Calculated properties

r2SCAN+rVV10 run on phosphorene on ZrNI finished: E_b = 16.87 meV/Å^2, van der Waals gap = 3.663 Å, interface dipole potential step = 0.117 eV
r2SCAN+rVV10 run on monolayer PtTeSe stacked on monolayer WTeSe finished: E_b = 16.37 meV/Å^2, van der Waals gap = 3.43 Å, interface dipole potential step = 0.13 eV